{"formula": "Bi3SbTe6", "case": "neutral Te vacancy (V(Te)) (site 1 of 6) in a sheet, 20-atom cell", "xc": "rSCAN", "electron affinity [eV]": 4.52}
{"formula": "InAlGa2O6", "sg": "R3, No. 146", "xc": "DFT (r2SCAN)", "Debye temperature from elastic constants [K]": 607.3}
{"formula": "TiSiC2", "sg": "P3m1", "case": "Sc substituting for Ti (site 2 of 3), 1 in 9", "xc": "DFT (PBE)", "ΔE_sub [eV]": 1.25}
{"formula": "CrBr3", "case": "2D sheet", "xc": "HSEsol", "largest local spin magnetic moment μ_spin [μB]": 3.031}
{"formula": "(001)-oriented Co surface", "sg": "Fm-3m, No. 225", "case": "14.1 Å film", "xc": "DFT (PBE)", "magnetic moment [μB/atom]": 1.75}
{"formula": "(100)-oriented InAl2P3 surface", "sg": "Imm2, No. 44", "case": "4.0 Å film", "xc": "DFT (PBEsol)", "calculated min. direct gap [eV]": 2.135}
{"formula": "L1₁-ordered PtCu", "xc": "optB88-vdW", "near-Fermi-level density of states (DOS, window half-width ≈ 0.4 eV) [states/eV per atom]": 0.515}
{"formula": "Pt4GeSi", "sg": "C2/m", "case": "In substituting for Si, 1 in 4", "xc": "SCAN", "remark": "doubtful: it includes the strain energy of another functional's geometry", "ΔE_sub [eV]": 1.97}
{"formula": "AgNO2", "sg": "Imm2, No. 44", "case": "2D sheet, 5 layers", "xc": "LAK", "VBM depth below vacuum [eV]": 6.73}
{"formula": "CuInS2", "sg": "Ama2, No. 40", "xc": "SevenNet-0+D3(BJ) (machine-learned potential)", "Voigt–Reuss–Hill shear modulus [GPa]": 15.50, "Young's modulus E in the Hill approximation [GPa]": 43.12, "max. Γ phonon freq. (computed cell) [1/cm]": 321.6, "isotropic Poisson ratio (VRH)": 0.391, "longitudinal sound speed in the polycrystalline material [km s⁻¹]": 4.228, "shear sound speed (polycrystalline) [km s⁻¹]": 1.790}
{"formula": "ordered Mg0.25Zn0.75O", "sg": "Amm2, No. 38", "xc": "DFT (PBE)", "max. Γ phonon freq. (computed cell) [1/cm]": 560.1, "E_mix (ref. ZnO and MgO, both P42/mnm) [meV/atom]": -4.572}
{"formula": "(001)-oriented ordered Ge0.5Si0.5O2 surface", "sg": "P2/c, No. 13", "case": "4.7 Å film", "xc": "DFT (r2SCAN)", "E_surf [J/m2]": 0.90}